GGA-PBEsol run on hexagonal CuGa [P-6m2] finished: shear modulus = 40 GPa, modulus of elasticity = 107 GPa
r2SCAN+rVV10 run on KNaSi2O5 [P-1] finished: shear modulus = 26 GPa, modulus of elasticity = 62 GPa